Relaxed structures from a DFT study of interstitial H in amorphous Al-Sn-Zn oxide (Al:Sn:Zn = 1:2:4)

They can include metastable forms and reference structures, such as a clean host or a free molecule. Learned potentials proposed many of the starting structures, and made any amorphous part.

A periodic cell (Al10HO95Sn20Zn40, charge +1), relaxed in r2SCAN:
166
Lattice="12.5944 0 0 0 12.5944 0 0 0 12.5944" pbc="T T T"
O 11.529 5.388 0.017
Zn 8.072 7.493 0.439
Al 6.683 0.079 0.52
Sn 9.448 1.927 0.588
Zn 3.564 1.142 0.724
O 11.111 0.866 0.85
O 3.899 3.382 1.193
O 0.463 8.068 1.227
O 7.82 1.162 1.343
O 9.319 6.223 1.266
Zn 6.138 9.745 1.298
Sn 11.283 7.026 1.376
Zn 2.455 7.911 1.53
O 0.313 11.268 1.523
Zn 5.748 2.872 1.579
O 0.799 3.207 1.569
O 9.769 10.817 1.627
O 6.038 11.542 1.676
O 5.097 8.119 1.841
O 7.752 8.818 1.94
Zn 11.679 4.021 1.964
O 9.768 3.294 2.138
Zn 2.51 4.348 2.157
Sn 11.194 12.116 2.382
O 3.069 0.414 2.48
O 2.483 9.669 2.517
Zn 0.432 9.449 2.625
O 6.697 4.162 2.68
Zn 8.54 5.063 2.668
O 2.573 6.242 2.705
Al 9.218 9.458 2.653
O 5.591 1.35 2.848
O 11.921 5.747 2.834
O 10.535 8.292 2.776
Zn 1.814 11.621 2.945
Zn 4.795 12.072 3.014
Zn 6.534 7.663 3.113
Zn 7.4 0.871 3.422
Zn 0.696 2.152 3.36
O 9.683 0.583 3.492
O 0.036 0.368 3.649
Zn 3.876 1.854 3.633
Zn 0.955 6.521 3.732
O 11.619 10.561 3.708
O 2.389 3.085 3.805
O 7.78 6.468 3.8
O 11.754 3.16 4.022
Zn 3.71 9.335 3.971
Sn 9.853 2.588 4.19
Zn 3.804 6.659 4.248
O 0.117 8.179 4.27
O 9.252 9.725 4.378
O 5.239 8.032 4.513
O 7.847 2.429 4.59
Sn 6.298 3.893 4.607
Al 10.961 8.885 4.593
O 4.513 11.03 4.591
O 9.568 4.72 4.67
Zn 11.548 5.035 4.762
O 4.389 4.947 4.881
O 1.642 11.036 4.912
Zn 9.018 11.502 4.912
O 5.015 2.456 5.188
O 2.726 8.028 5.151
O 7.32 12.319 5.239
O 1.021 5.178 5.273
Sn 12.349 11.627 5.317
Sn 2.732 3.993 5.575
Sn 8.552 6.352 5.618
O 10.327 7.509 5.709
Sn 1.116 8.763 6.003
Zn 5.897 11.275 6.024
O 10.469 11.993 6.026
O 7.019 4.972 6.114
O 11.924 9.722 6.114
Zn 3.195 11.178 6.136
O 9.994 2.194 6.221
Al 5.748 8.177 6.178
O 7.496 8.005 6.269
Zn 8.028 1.244 6.377
O 2.767 2.11 6.479
O 0.127 0.479 6.688
O 11.491 5.229 6.815
O 5.289 9.665 7.018
Sn 4.722 1.873 7.099
Al 0.702 5.477 7.143
O 4.44 12.446 7.104
O 0.417 7.263 7.243
O 2.386 4.901 7.314
O 2.183 9.925 7.271
Zn 10.448 3.735 7.353
O 5.057 7.078 7.403
Sn 10.832 0.721 7.469
O 6.642 1.884 7.466
Zn 1.725 0.887 7.589
Zn 5.648 5.253 7.572
O 9.043 6.372 7.714
Sn 11.005 7.247 7.67
O 4.657 3.63 8.049
Zn 8.17 8.474 8.002
O 8.974 0.743 8.205
O 11.478 2.311 8.569
O 9.995 8.747 8.709
Zn 7.329 3.041 8.798
O 9.253 3.801 8.891
Zn 2.986 3.96 8.912
O 0.411 4.733 8.872
Sn 4.759 8.459 8.853
H 12.418 11.96 8.921
Zn 4.818 11.867 8.975
O 11.442 11.979 8.956
O 1.778 2.209 9.138
O 6.906 4.971 9.094
O 12.435 9.462 9.132
O 1.876 12.078 9.056
Al 8.622 5.43 9.159
O 2.732 7.999 9.233
Sn 1.766 9.926 9.242
Al 0.265 3.039 9.326
O 6.765 8.668 9.308
O 6.634 11.535 9.389
Al 10.872 10.286 9.532
O 11.03 6.433 9.581
O 3.971 10.221 9.645
O 4.368 1.082 9.808
O 9.102 10.839 9.839
Sn 8.233 0.1 9.965
O 7.139 1.789 10.295
Zn 10.135 2.716 10.26
O 4.849 6.975 10.433
Sn 2.455 0.773 10.532
O 2.576 4.715 10.615
Zn 9.832 7.716 10.646
Sn 12.332 5.451 10.732
Sn 7.226 10.062 10.705
O 8.708 6.11 10.754
Al 5.512 1.954 10.912
Zn 6.236 5.339 10.867
Sn 2.807 6.733 10.853
O 12.237 3.371 10.959
O 9.757 0.966 11.108
O 5.173 3.661 11.211
O 0.874 6.982 11.167
O 1.567 10.025 11.273
O 11.322 10.637 11.304
O 0.599 0.648 11.506
Zn 11.368 12.549 11.464
O 8.504 8.895 11.72
Zn 3.665 10.185 11.687
Zn 0.154 8.791 11.834
O 7.526 11.814 11.834
O 2.688 2.33 11.864
O 9.233 3.376 11.899
Al 3.627 3.995 12.046
O 5.655 9.449 11.958
O 3.106 12.107 12.063
Zn 9.505 5.175 12.255
O 10.913 8.139 12.276
O 3.215 8.279 12.303
Zn 0.696 2.393 12.454
Zn 9.979 9.987 12.49
Zn 1.191 11.522 12.475
O 5.467 1.254 12.551
O 3.684 5.774 12.558
O 6.636 6.28 12.55
Sn 5.026 7.39 12.58

A periodic cell (Al10HO95Sn20Zn40, charge +1), relaxed in HSE06:
166
Lattice="12.5944 0 0 0 12.5944 0 0 0 12.5944" pbc="T T T"
Zn 8.083 7.497 0.442
Al 6.692 0.079 0.515
Sn 9.45 1.92 0.606
Zn 3.578 1.128 0.71
O 11.091 0.851 0.855
O 3.898 3.397 1.184
O 0.46 8.052 1.227
O 7.825 1.158 1.338
O 9.329 6.218 1.265
Zn 6.176 9.749 1.275
Sn 11.283 7.023 1.365
Zn 2.456 7.91 1.533
O 0.316 11.274 1.529
Zn 5.738 2.897 1.599
O 0.785 3.205 1.573
O 9.79 10.813 1.634
O 6.053 11.543 1.672
O 5.121 8.13 1.826
O 7.775 8.825 1.942
Zn 11.671 4.017 1.988
O 9.767 3.275 2.151
Zn 2.504 4.341 2.162
Sn 11.202 12.113 2.386
O 3.076 0.407 2.474
O 2.467 9.656 2.534
Zn 0.42 9.438 2.625
O 6.689 4.178 2.717
Zn 8.544 5.08 2.694
O 2.571 6.239 2.718
Al 9.243 9.452 2.653
O 5.586 1.357 2.839
O 11.911 5.751 2.825
O 10.561 8.295 2.766
Zn 1.812 11.62 2.949
Zn 4.795 12.066 2.994
Zn 6.539 7.688 3.126
Zn 7.391 0.875 3.424
Zn 0.681 2.155 3.365
O 9.695 0.586 3.49
Zn 3.866 1.849 3.632
O 0.023 0.368 3.652
Zn 0.942 6.519 3.727
O 11.624 10.567 3.712
O 2.379 3.079 3.817
O 7.814 6.514 3.802
O 11.735 3.159 4.029
Zn 3.693 9.331 3.991
Sn 9.846 2.578 4.194
Zn 3.791 6.644 4.28
O 0.115 8.175 4.288
O 9.269 9.717 4.375
O 5.229 8.016 4.524
O 7.851 2.429 4.588
Sn 6.295 3.873 4.624
Al 10.97 8.886 4.599
O 4.509 11.03 4.584
O 9.551 4.72 4.677
Zn 11.531 5.032 4.766
O 4.367 4.919 4.904
O 1.642 11.064 4.919
Zn 9.039 11.499 4.902
O 5.027 2.435 5.178
O 2.711 8.03 5.172
O 7.336 12.308 5.234
O 1.008 5.174 5.275
Sn 12.353 11.629 5.315
Sn 2.708 3.989 5.579
Sn 8.546 6.362 5.617
O 10.321 7.51 5.72
Sn 1.103 8.752 6.019
Zn 5.892 11.279 6.007
O 10.481 11.998 6.024
O 7.005 4.991 6.089
O 11.936 9.731 6.106
Zn 3.198 11.167 6.141
O 9.994 2.184 6.219
Al 5.743 8.175 6.185
O 7.489 8 6.279
Zn 8.027 1.227 6.382
O 2.773 2.122 6.483
O 0.12 0.474 6.69
O 11.482 5.223 6.821
O 5.287 9.665 7.016
Sn 4.726 1.881 7.083
Al 0.687 5.475 7.142
O 4.446 12.463 7.101
O 0.394 7.259 7.244
O 2.362 4.89 7.308
O 2.165 9.921 7.275
O 6.64 1.916 7.442
Zn 10.442 3.723 7.36
O 5.055 7.087 7.417
Sn 10.83 0.717 7.465
Zn 1.71 0.903 7.596
Zn 5.648 5.255 7.568
O 9.04 6.358 7.707
Sn 10.988 7.226 7.668
O 4.647 3.626 8.032
Zn 8.171 8.493 8.002
O 8.978 0.732 8.208
O 11.475 2.304 8.571
O 10.006 8.735 8.705
Zn 7.322 3.036 8.807
O 9.248 3.799 8.898
Zn 2.974 3.949 8.9
O 0.406 4.731 8.875
Sn 4.759 8.468 8.855
H 12.408 11.943 8.901
O 11.437 11.975 8.939
Zn 4.824 11.878 8.975
O 1.764 2.207 9.147
O 6.904 4.971 9.093
O 12.445 9.484 9.139
O 1.883 12.08 9.064
Al 8.617 5.425 9.156
O 2.743 8.012 9.249
Sn 1.769 9.934 9.244
Al 0.255 3.04 9.329
O 6.757 8.692 9.301
O 6.638 11.539 9.405
Al 10.876 10.289 9.532
O 11.042 6.433 9.571
O 3.972 10.222 9.633
O 4.356 1.08 9.82
O 9.097 10.833 9.827
Sn 8.238 0.091 9.966
O 7.13 1.769 10.285
Zn 10.122 2.712 10.268
O 4.852 6.996 10.432
Sn 2.45 0.773 10.535
O 2.61 4.726 10.604
Zn 9.836 7.717 10.64
Sn 12.333 5.458 10.72
O 8.723 6.104 10.745
Sn 7.228 10.065 10.704
Al 5.51 1.942 10.914
Zn 6.224 5.345 10.865
Sn 2.826 6.734 10.851
O 12.241 3.391 10.956
O 9.744 0.963 11.107
O 5.188 3.65 11.216
O 0.895 6.959 11.158
O 1.571 10.018 11.269
O 11.313 10.651 11.297
O 0.602 0.654 11.508
Zn 11.364 12.561 11.459
O 8.502 8.901 11.713
Zn 3.664 10.182 11.671
Zn 0.169 8.764 11.828
O 7.533 11.808 11.834
O 2.694 2.332 11.859
O 9.253 3.362 11.925
O 5.662 9.453 11.948
Al 3.642 3.999 12.037
O 3.095 12.108 12.052
Zn 9.514 5.17 12.25
O 10.917 8.142 12.274
O 3.223 8.272 12.303
Zn 0.714 2.414 12.442
O 5.472 1.24 12.545
O 3.709 5.781 12.541
O 6.638 6.305 12.534
Zn 9.981 9.989 12.486
Zn 1.181 11.52 12.465
O 11.531 5.411 12.586
Sn 5.032 7.404 12.576

A periodic cell (Al10HO95Sn20Zn40, charge -1), relaxed in r2SCAN:
166
Lattice="12.5944 0 0 0 12.5944 0 0 0 12.5944" pbc="T T T"
Zn 8.127 7.484 0.407
Al 6.71 0.093 0.52
Sn 9.476 1.906 0.63
Zn 3.56 1.177 0.725
O 11.205 1.039 0.991
O 3.889 3.427 1.177
O 0.483 8.055 1.19
O 9.348 6.202 1.255
Zn 6.181 9.753 1.295
O 7.822 1.167 1.386
Sn 11.315 7.011 1.357
Zn 2.455 7.867 1.489
O 0.305 11.236 1.476
O 0.802 3.179 1.601
O 9.788 10.844 1.577
O 6.096 11.554 1.692
Zn 5.626 2.86 1.76
O 5.151 8.113 1.829
O 7.792 8.818 1.911
Zn 11.681 3.966 2.049
O 9.731 3.314 2.192
Zn 2.506 4.268 2.232
Sn 11.221 12.133 2.347
O 3.063 0.331 2.376
O 2.513 9.622 2.468
Zn 8.53 5.021 2.648
Zn 0.442 9.424 2.604
Al 9.257 9.475 2.609
O 2.571 6.206 2.68
O 10.562 8.297 2.739
O 6.675 4.151 2.75
O 11.933 5.732 2.835
Zn 1.81 11.571 2.875
O 5.497 1.351 3.014
Zn 4.764 12.03 2.956
Zn 6.599 7.652 3.103
Zn 0.726 2.12 3.419
O 9.701 0.56 3.512
Zn 7.334 0.85 3.469
O 0.084 0.323 3.636
O 11.585 10.563 3.67
Zn 0.981 6.509 3.752
O 7.881 6.476 3.771
O 2.424 3.015 3.867
Zn 3.719 1.48 4.029
O 11.753 3.124 4.032
Zn 3.727 9.302 3.951
Sn 9.842 2.557 4.233
Zn 3.834 6.655 4.182
O 0.131 8.177 4.232
O 9.249 9.717 4.34
O 5.289 7.994 4.494
O 4.559 10.959 4.541
O 7.831 2.4 4.623
Al 10.969 8.87 4.563
Sn 6.27 3.847 4.674
O 9.601 4.675 4.75
O 4.418 4.968 4.831
Zn 11.576 5.011 4.778
O 1.536 10.81 4.804
Zn 9.027 11.502 4.876
H 2.907 0.444 5.082
O 2.74 7.991 5.109
O 1.056 5.131 5.257
Sn 12.318 11.605 5.291
O 7.326 12.302 5.265
O 4.912 2.538 5.357
Sn 2.822 3.982 5.602
Sn 8.59 6.325 5.614
O 10.356 7.488 5.673
Sn 1.168 8.851 5.927
Zn 3.105 11.504 5.893
Zn 5.86 11.268 6.035
O 10.454 11.969 6.037
O 7.029 4.994 6.115
O 11.9 9.693 6.084
O 10.022 2.152 6.247
O 7.543 7.984 6.248
Al 5.795 8.146 6.157
Zn 8.029 1.201 6.427
O 0.144 0.467 6.628
O 2.766 2.273 6.765
O 11.542 5.232 6.819
O 5.371 9.625 7.024
Al 0.763 5.508 7.1
O 4.559 12.488 7.127
O 0.467 7.291 7.158
O 2.233 10.06 7.178
Sn 4.739 1.917 7.295
Zn 10.511 3.706 7.341
O 2.474 5.025 7.287
O 6.693 2.05 7.44
O 5.111 7.061 7.396
Sn 10.863 0.643 7.529
Zn 1.694 0.869 7.611
Zn 5.71 5.251 7.627
Sn 11.072 7.292 7.631
O 9.097 6.386 7.711
Zn 8.194 8.459 7.988
O 8.959 0.786 8.232
O 4.702 3.698 8.207
O 11.511 2.295 8.555
O 10.025 8.77 8.66
Zn 7.452 3.05 8.842
O 0.47 4.728 8.845
Sn 4.793 8.478 8.808
O 9.351 3.828 8.926
Zn 2.937 4.003 8.886
O 12.477 9.424 9.031
Zn 4.8 11.862 8.97
O 11.378 11.985 8.974
O 2.101 12.111 9.027
O 7.001 4.992 9.127
Sn 1.782 9.999 9.148
O 1.772 2.216 9.194
Al 8.715 5.459 9.174
O 2.758 8.033 9.172
Al 0.27 3.043 9.324
O 6.801 8.666 9.302
Al 10.928 10.305 9.422
O 6.623 11.575 9.44
O 11.096 6.471 9.544
O 4.021 10.208 9.642
O 4.419 1.161 9.776
O 9.087 10.816 9.849
Sn 8.271 0.099 9.993
O 7.183 1.807 10.333
Zn 10.183 2.718 10.31
O 4.872 6.997 10.402
Sn 2.497 0.811 10.533
O 2.559 4.755 10.622
Zn 9.895 7.757 10.628
Sn 12.389 5.472 10.702
Sn 7.248 10.067 10.695
O 8.808 6.134 10.768
Sn 2.833 6.783 10.811
Al 5.55 1.987 10.934
O 12.227 3.388 10.947
Zn 6.239 5.337 10.859
Zn 11.495 12.524 10.895
O 9.823 0.944 11.143
O 0.899 7.031 11.125
O 5.181 3.684 11.234
O 1.58 10.053 11.193
O 11.376 10.578 11.224
O 0.608 0.648 11.469
O 8.53 8.903 11.71
Zn 3.654 10.204 11.65
Zn 0.14 8.836 11.764
O 2.68 2.353 11.88
O 9.248 3.355 11.939
O 7.572 11.822 11.86
Al 3.626 4.034 12.047
O 5.686 9.466 11.961
O 3.114 12.119 12.033
Zn 9.572 5.155 12.248
O 10.926 8.15 12.279
O 3.239 8.311 12.276
Zn 10.005 10.047 12.422
Zn 1.159 11.529 12.415
Zn 0.641 2.347 12.49
O 3.714 5.822 12.525
O 6.665 6.303 12.513
O 5.471 1.24 12.553
O 11.579 5.408 12.573
Sn 5.057 7.423 12.553

A periodic cell (Al10HO95Sn20Zn40, charge -1), relaxed in HSE06:
166
Lattice="12.5944 0 0 0 12.5944 0 0 0 12.5944" pbc="T T T"
Zn 8.134 7.488 0.414
Al 6.718 0.091 0.521
Sn 9.477 1.898 0.648
Zn 3.57 1.156 0.71
O 11.184 1.018 1.002
O 3.887 3.441 1.166
O 0.479 8.038 1.191
O 9.357 6.198 1.257
Sn 11.314 7.011 1.344
Zn 6.216 9.752 1.27
O 7.835 1.154 1.384
Zn 2.454 7.868 1.489
O 0.305 11.24 1.483
O 0.789 3.176 1.604
O 9.805 10.839 1.584
O 6.096 11.548 1.679
Zn 5.616 2.873 1.768
O 5.17 8.121 1.811
O 7.811 8.82 1.92
Zn 11.675 3.961 2.073
O 9.729 3.297 2.207
Zn 2.501 4.264 2.229
O 3.061 0.326 2.374
Sn 11.225 12.127 2.355
O 2.498 9.61 2.485
Zn 0.429 9.412 2.602
Al 9.279 9.472 2.612
Zn 8.539 5.027 2.67
O 2.572 6.203 2.697
O 10.581 8.298 2.73
O 6.663 4.156 2.777
O 11.923 5.736 2.824
Zn 1.802 11.569 2.881
Zn 4.759 12.019 2.936
O 5.491 1.338 2.988
Zn 6.597 7.669 3.112
Zn 0.714 2.118 3.418
O 9.72 0.561 3.52
Zn 7.315 0.858 3.484
O 0.077 0.317 3.644
Zn 0.967 6.513 3.742
O 11.582 10.569 3.676
O 7.883 6.489 3.778
O 2.411 3.02 3.878
Zn 3.714 1.488 4.016
O 11.74 3.122 4.041
Zn 3.709 9.295 3.971
Sn 9.841 2.545 4.237
Zn 3.818 6.636 4.225
O 0.124 8.177 4.247
O 9.26 9.71 4.339
O 5.276 7.978 4.505
O 4.554 10.958 4.536
O 7.841 2.407 4.619
Al 10.973 8.872 4.57
Sn 6.276 3.842 4.685
O 9.587 4.678 4.75
Zn 11.56 5.008 4.783
O 1.521 10.805 4.813
O 4.396 4.938 4.876
Zn 9.046 11.502 4.87
H 2.892 0.446 5.091
O 2.721 7.992 5.127
O 4.961 2.498 5.324
O 1.038 5.139 5.261
Sn 12.316 11.604 5.293
O 7.34 12.297 5.264
Sn 2.779 3.989 5.605
Sn 8.584 6.33 5.612
O 10.346 7.487 5.68
Sn 1.153 8.853 5.937
Zn 3.104 11.491 5.886
Zn 5.855 11.274 6.025
O 10.464 11.973 6.042
O 7.023 5.005 6.099
O 11.899 9.699 6.081
O 10.025 2.144 6.245
Al 5.791 8.143 6.164
O 7.537 7.976 6.251
Zn 8.037 1.193 6.435
O 0.142 0.455 6.634
O 2.784 2.282 6.743
O 11.531 5.229 6.826
O 5.374 9.623 7.022
Al 0.743 5.516 7.106
O 4.571 12.508 7.129
Sn 4.756 1.925 7.246
O 0.438 7.296 7.161
O 2.214 10.055 7.184
O 2.441 5.014 7.287
O 6.7 2.059 7.433
Zn 10.506 3.693 7.354
O 5.108 7.071 7.41
Sn 10.867 0.64 7.53
Zn 1.69 0.885 7.611
Zn 5.713 5.256 7.623
Sn 11.051 7.274 7.627
O 9.091 6.376 7.705
Zn 8.194 8.478 7.983
O 8.97 0.777 8.239
O 4.701 3.688 8.171
O 11.519 2.29 8.555
O 10.036 8.765 8.651
Sn 4.796 8.49 8.811
Zn 7.441 3.046 8.854
O 9.348 3.825 8.937
Zn 2.944 3.989 8.873
O 0.459 4.736 8.853
O 12.492 9.44 9.05
Zn 4.815 11.884 8.978
O 11.372 11.985 8.968
O 2.099 12.118 9.032
O 7 4.991 9.127
Sn 1.788 10.01 9.15
O 1.768 2.221 9.189
Al 8.712 5.454 9.171
O 2.774 8.048 9.187
Al 0.268 3.05 9.326
O 6.797 8.69 9.294
Al 10.938 10.307 9.424
O 6.638 11.577 9.448
O 11.093 6.473 9.535
O 4.026 10.217 9.627
O 4.411 1.152 9.805
O 9.088 10.813 9.851
Sn 8.279 0.093 9.996
O 7.179 1.79 10.331
Zn 10.179 2.716 10.322
O 4.876 7.017 10.401
Sn 2.494 0.813 10.532
O 2.602 4.765 10.604
Zn 9.887 7.758 10.624
Sn 12.377 5.486 10.687
Sn 7.253 10.072 10.693
O 8.812 6.128 10.76
Sn 2.85 6.783 10.806
Al 5.55 1.975 10.94
O 12.233 3.409 10.942
Zn 6.234 5.345 10.859
Zn 11.492 12.528 10.884
O 9.816 0.942 11.142
O 0.918 7.009 11.111
O 5.198 3.675 11.234
O 1.587 10.053 11.188
O 11.377 10.585 11.222
O 0.611 0.658 11.462
Zn 3.651 10.203 11.633
Zn 0.144 8.821 11.736
O 8.526 8.909 11.708
O 2.684 2.357 11.873
O 5.693 9.466 11.946
O 7.574 11.818 11.857
O 9.27 3.343 11.968
Al 3.643 4.038 12.035
O 3.102 12.124 12.025
Zn 9.573 5.154 12.246
O 10.928 8.151 12.274
O 3.246 8.304 12.273
Zn 10.008 10.048 12.418
Zn 1.147 11.533 12.407
Zn 0.665 2.374 12.471
O 11.575 5.432 12.545
O 3.733 5.829 12.509
O 6.664 6.326 12.502
Sn 5.061 7.435 12.546
O 5.48 1.235 12.558

A periodic cell (Al10O95Sn20Zn40), relaxed in r2SCAN:
165
Lattice="12.5944 0 0 0 12.5944 0 0 0 12.5944" pbc="T T T"
O 11.53 5.395 0.001
Zn 8.085 7.504 0.435
Al 6.709 0.095 0.521
Sn 9.513 1.91 0.581
Zn 3.57 1.148 0.719
O 11.237 1.045 0.982
O 3.906 3.396 1.194
O 0.461 8.082 1.196
O 7.872 1.154 1.334
O 9.323 6.226 1.251
Zn 6.162 9.755 1.279
Sn 11.29 7.034 1.351
Zn 2.434 7.911 1.506
O 0.341 11.283 1.511
Zn 5.753 2.879 1.573
O 0.805 3.224 1.566
O 9.803 10.851 1.59
O 6.061 11.551 1.671
O 5.128 8.127 1.833
O 7.778 8.843 1.93
Zn 11.669 4.011 1.979
O 9.744 3.32 2.157
Zn 2.498 4.344 2.15
Sn 11.232 12.149 2.355
O 3.095 0.41 2.478
O 2.493 9.663 2.509
Zn 8.547 5.042 2.647
Zn 0.429 9.457 2.595
Al 9.252 9.489 2.62
O 6.687 4.173 2.681
O 2.571 6.245 2.692
O 5.619 1.357 2.848
O 11.916 5.754 2.822
O 10.558 8.313 2.751
Zn 1.835 11.614 2.936
Zn 4.826 12.077 3.015
Zn 6.569 7.67 3.104
Zn 7.434 0.876 3.412
Zn 0.7 2.155 3.35
O 9.692 0.576 3.503
O 0.067 0.37 3.647
Zn 3.888 1.851 3.624
Zn 0.952 6.516 3.719
O 11.636 10.579 3.69
O 2.395 3.078 3.8
O 7.832 6.478 3.772
O 11.759 3.164 4.014
Zn 3.73 9.328 3.952
Sn 9.862 2.583 4.208
Zn 3.805 6.652 4.233
O 0.134 8.186 4.249
O 9.271 9.74 4.35
O 5.256 8.014 4.496
O 7.852 2.433 4.588
Sn 6.298 3.879 4.606
Al 10.975 8.894 4.574
O 4.533 11.022 4.579
O 9.582 4.71 4.706
Zn 11.554 5.038 4.762
O 4.386 4.941 4.871
O 1.655 11.034 4.905
Zn 9.048 11.521 4.886
O 2.748 8.031 5.147
O 4.999 2.457 5.185
O 7.341 12.319 5.241
O 1.027 5.168 5.259
Sn 12.359 11.641 5.31
Sn 2.741 3.974 5.576
Sn 8.569 6.351 5.604
O 10.345 7.51 5.689
Sn 1.132 8.77 5.982
Zn 5.921 11.273 6.022
O 10.48 11.973 6.035
O 7.014 4.992 6.089
O 11.939 9.721 6.094
Zn 3.215 11.192 6.122
O 10.014 2.149 6.227
O 7.505 8.004 6.247
Al 5.756 8.166 6.163
Zn 8.06 1.23 6.392
O 2.768 2.097 6.495
O 0.135 0.514 6.648
O 11.497 5.216 6.816
O 5.298 9.657 6.998
Sn 4.727 1.874 7.107
Al 0.703 5.471 7.129
O 4.488 12.444 7.084
O 0.428 7.255 7.206
Zn 10.476 3.691 7.339
O 2.384 4.898 7.305
O 2.201 9.932 7.251
O 6.655 1.95 7.42
O 5.068 7.07 7.393
Sn 10.861 0.64 7.538
Zn 1.702 0.854 7.613
Zn 5.667 5.245 7.568
O 9.051 6.381 7.699
Sn 11.022 7.258 7.656
O 4.649 3.643 8.036
Zn 8.172 8.477 7.983
O 8.958 0.791 8.226
O 11.487 2.297 8.585
O 10.001 8.762 8.662
Zn 7.386 3.023 8.791
Sn 4.758 8.457 8.838
O 9.284 3.811 8.886
Zn 2.983 3.964 8.906
O 0.414 4.734 8.87
Zn 4.787 11.875 8.977
O 11.372 11.963 8.971
O 2.095 12.088 9.027
O 1.786 2.217 9.137
O 6.926 4.963 9.084
Al 8.643 5.435 9.144
O 12.455 9.386 9.107
O 2.733 8.009 9.217
Sn 1.756 9.972 9.211
Al 0.271 3.039 9.332
O 6.767 8.664 9.288
Al 10.904 10.292 9.442
O 6.616 11.56 9.396
O 11.031 6.449 9.569
O 4 10.203 9.647
O 4.406 1.124 9.81
O 9.069 10.805 9.855
Sn 8.254 0.089 9.976
O 7.174 1.8 10.306
Zn 10.142 2.703 10.259
O 4.852 6.977 10.425
Sn 2.493 0.801 10.531
O 2.586 4.728 10.607
Zn 9.824 7.736 10.636
Sn 12.332 5.458 10.722
O 8.714 6.113 10.742
Sn 7.216 10.065 10.687
Sn 2.805 6.75 10.839
Al 5.548 1.977 10.918
Zn 6.248 5.354 10.852
Zn 11.487 12.524 10.886
O 12.245 3.377 10.962
O 9.811 0.936 11.135
O 5.184 3.679 11.218
O 0.87 6.993 11.156
O 1.576 10.049 11.24
O 11.357 10.588 11.245
O 0.608 0.645 11.447
Zn 0.103 8.831 11.737
O 8.494 8.902 11.717
Zn 3.656 10.198 11.672
O 7.529 11.818 11.835
O 2.679 2.342 11.879
O 9.258 3.365 11.9
Al 3.628 4.006 12.045
O 5.656 9.455 11.953
O 3.109 12.123 12.066
Zn 9.507 5.171 12.243
O 10.896 8.144 12.264
O 3.218 8.291 12.294
Zn 9.974 10.05 12.425
Zn 1.142 11.539 12.428
Zn 0.631 2.345 12.478
O 6.642 6.294 12.538
O 5.493 1.279 12.561
O 3.681 5.788 12.552
Sn 5.029 7.401 12.573
